DFT results

bulk diffusion of ruthenium in bcc molybdenum by r2SCAN (remark: this method missed its lab check) -> migration barrier of the pair of substitutional Ru and a vacancy on Mo sites 1.24 eV